First-principles data

## W (110), bare, reaction HfCl4 → HfCl3* + Cl* at a full inhibitor layer of imidazole (bound by imidazole → C3H3N2* + ½ H2; 6.1 per nm²), surface cell area 1.48 nm²
rev-vdW-DF2//r²SCAN+rVV10 results
remark: not checked against measurements; the inhibitors move aside, over an unknown barrier
apparent barrier (transition state vs. separated reactants): 0.71 eV
activation energy E$_a$ referenced to the adsorbed state: 1.62 eV
ΔE$_{TS}$, inhibited minus uninhibited surface, each at its best site: 3.33 eV
reaction energy from the separated reactants to the adsorbed products: 0.65 eV

## bare TiN(100) slab, reaction Rh(acac)3 → Rh(acac)2* + acac* (Rh(acac)3 = tris(acetylacetonato)rhodium), surface cell area 1.78 nm²
r²SCAN+rVV10 results
Rh-O interatomic distance at the TS geometry (shorter of two bonds broken in the reaction): 2.56 Å
longer of the two scissile Rh–O bond lengths in the TS geometry: 3.68 Å
lower bound on the imaginary frequency of the transition state: 28 cm-1
ZPE(TS) − ZPE(separated reactants): -0.11 eV

## Si0.5Ge0.5(100)-(2×1), with one Cl on each dimer atom, reaction Cl* + PH2(tBu) → H* + PH(tBu)Cl (PH2(tBu) = (tert-butyl)phosphine), 1.22 nm² cell, gas at 10 Pa
transition-state theory on rev-vdW-DF2//r²SCAN+rVV10 results
remark: this method missed its lab check on sticking probabilities; a lower path may exist; a lower, reacted state exists; one random arrangement of the alloy; with estimated vibrations
log10 of the net rate per site in s⁻¹ at 150 °C, ignoring competing reactions: -20.6
log10 of the net rate per site in s⁻¹ at 250 °C, ignoring competing reactions: -16.6
log10 of the net rate per site in s⁻¹ at 350 °C, ignoring competing reactions: -14.0
log10 of the net rate per site in s⁻¹ at 450 °C, ignoring competing reactions: -12.0

## non-crystalline SiO$_2$ with 4.1 surface OH groups per square nanometer, H2O adsorbed on a full inhibitor layer of butyl(dimethylamino)dimethylsilane (bound by SiMe2(nBu)(NMe2) + H* → SiC6H15* + C2H7N; 2.1 per nm²), surface cell area 1.45 nm²
transition-state theory on r²SCAN+rVV10 results
remark: this method missed its lab check on layers' densities and losses; one patch of a glass that a learned potential made; the slab has a lower form
Arrhenius activation energy E$_a$,des for desorption of the intact molecule, T = 250 °C: 0.45 eV
base-10 logarithm of the Arrhenius A factor for non-dissociative desorption in s⁻¹ at 250 °C: 16.8
log10 of the molecular desorption rate constant in s⁻¹ at 150 °C: 11.4
log10 of the molecular desorption rate constant in s⁻¹ at 250 °C: 12.5

## non-crystalline HfO$_2$ with an areal fluorine density of 6.7 atoms nm⁻², reaction Ru(dmbd)(CO)3 → Ru(dmbd)(CO)2* + CO (Ru(dmbd)(CO)3 = tricarbonyl(2,3-dimethylbutadiene)ruthenium), 1.19 nm² surface unit cell, gas-phase pressure of 10 Pa
transition-state theory on ωB97M-V//r²SCAN+rVV10 results
remark: not checked against measurements; one patch of a glass that a learned potential made; the slab has a lower form
Arrhenius activation energy for desorption of the gaseous product at 250 °C: 0.40 eV
log10 k$_{des}$ (k$_{des}$ in s⁻¹) for the gaseous product at 250 °C: 11.9

## Mo (110), bare, reaction Si(NCO)4 → Si(NCO)3* + NCO* at a full inhibitor layer of aniline (bound by aniline → C6H6N* + ½ H2; 2.6 per nm²), surface cell area 1.54 nm²
r²SCAN+rVV10 results
remark: an unconfirmed saddle
Bader charge on the reacting Mo atom in the transition state: 0.62 e
Bader charge on the reacting Si atom in the transition state: 3.25 e
Bader charge on the reacting N atom in the transition state: -1.46 e

## Ru (0001), bare, reaction Ru(tmm)(CO)3 → Ru(tmm)(CO)2* + CO* (Ru(tmm)(CO)3 = tricarbonyl(trimethylenemethane)ruthenium) at a full inhibitor layer of phenol (bound by phenol → C6H5O* + ½ H2; 2.5 per nm²), surface cell area 1.57 nm²
r²SCAN+rVV10 results
remark: the inhibitors move aside, over an unknown barrier
TS Ru···C distance, shorter reacting contact: 2.50 Å
larger reactive Ru-C separation at the transition state: 3.03 Å
transition-state Ru–Ru separation at the reaction centre: 2.67 Å

## Cu (111), bare, reaction Ir(MeCp)(chd) → C12H14Ir* + H* (by C-H scission; Ir(MeCp)(chd) = (1,3-cyclohexadiene)(methylcyclopentadienyl)iridium) at a full inhibitor layer of aniline (bound by aniline → C6H6N* + ½ H2; 5.4 per nm²), 1.48 nm² surface unit cell, gas-phase pressure of 10 Pa
transition-state theory on r²SCAN+rVV10 results
remark: not checked against measurements; a surface atom is drawn up, over an unknown barrier; from a constrained structure, not a true saddle; with estimated vibrations
Arrhenius activation energy referenced to the adsorbed state at 250 °C: 2.85 eV
log₁₀ of the Arrhenius prefactor for the surface reaction starting from the adsorbed state, in s⁻¹, at 250 °C: 13.5
log k (base 10, k in s⁻¹) for the surface reaction from the adsorbed state at 250 °C: -13.9
base-10 logarithm of the reactive sticking coefficient, 250 °C: -28.4

## β-Si3N4(0001) with 6.0 Si-H and 6.0 NH per nm², reaction N-H* + HfCp(NMe2)3 → N-Hf(C5H5)(NMe2)2* + HNMe2 (HfCp(NMe2)3 = (cyclopentadienyl)tris(dimethylamido)hafnium), 1.50 nm² cell
HSE06-D3(BJ)//r²SCAN+rVV10 results
remark: not checked against measurements; the gaseous product is hardly bound there
reaction energy from the separated reactants to the adsorbed products: 0.25 eV

## OH-terminated wz-CoO(0001), 5.7 bridge-bonded OH per nm², a model for cobalt's native oxide, reaction MoO2Cl2 → MoO2Cl* + Cl* at a full inhibitor layer of 3-hexyne (bound by hexyne + H* → C6H11*; 2.8 per nm²), less one molecule per cell,, surface cell area 1.40 nm²
r²SCAN+rVV10 results
remark: a surface atom is drawn up, over an unknown barrier; the reference layer relaxed to a lower form
Bader charge on the reacting Co atom in the transition state: 1.34 e
Bader charge on the reacting O atom in the transition state: -1.21 e
Bader charge on the reacting Mo atom in the transition state: 2.62 e
Bader charge on the reacting Cl atom in the transition state: -0.67 e

## native oxide of tungsten, modeled as amorphous WO$_3$ with 4.1 OH per nm², tricarbonyl(trimethylenemethane)ruthenium adsorbed on a full inhibitor layer of 3-hexyne (bound by hexyne + H* → C6H11*; 2.7 per nm²), surface cell area 1.46 nm²
r²SCAN+rVV10 results
remark: not checked against measurements; one patch of a glass that a learned potential made
non-dissociative adsorption energy (negative if bound): -0.69 eV

## (NH$_2$ + H)/Si(100)-(2×1) (1 NH$_2$ and 1 H per dimer, all NH$_2$ on the same side of the row), reaction Si-H* + Ru(EtCp)2 → Si-Ru(EtCp)* + EtCpH (Ru(EtCp)2 = bis(ethylcyclopentadienyl)ruthenium) at a full inhibitor layer of butanethiol (bound by BuSH + NH2* → C4H9S* + NH3; 3.4 per nm²), less one molecule per cell,, surface cell area 1.18 nm²
optB88-vdW//r²SCAN+rVV10 results
remark: not checked against measurements
reaction energy from the separated reactants to the adsorbed products: -0.14 eV